Computed values

| Compound | Case | Theory | Remark | Transition-state energy referenced to the reactants at infinite separation [eV] | ΔE‡ (from the adsorbed state) [eV] | Change in transition-state energy on inhibition, inhibited minus uninhibited, most favourable site on each surface [eV] |
|---|---|---|---|---|---|---|
| TiN(100) (clean surface) | reaction TiI4 → TiI3* + I* at a full inhibitor layer of aniline (bound by aniline → C6H6N* + ½ H2; 4.5 per nm²), 1.78 nm² supercell | optB88-vdW//r²SCAN+rVV10 | not checked against measurements; an unconfirmed saddle | 1.48 | 2.12 | 4.78 |